Simulation summary

## gaseous VH4⁻, triplet, anion of: vanadium tetrahydride
ωB97X-D3(BJ) results
V-H distance (center to ligand): 1.737 Å
smallest H-V-H angle: 109 degrees
largest H-V-H angle: 110 degrees

## the gas-phase ligand exchange VOCl3 + Si2H6 → VH(O)Cl2 + SiH3SiH2Cl
ωB97X-D3(BJ) results
V-H distance (new bond in the first product): 1.59 Å
V-H Mayer bond order (new bond in the first product): 0.93
Hirshfeld charge on the V in the first product: 0.46 e
Si-Cl distance (new bond in the second product): 2.06 Å
Si-Cl Mayer bond order (new bond in the second product): 1.11
Hirshfeld charge on the Si at the reaction site in the second product: 0.25 e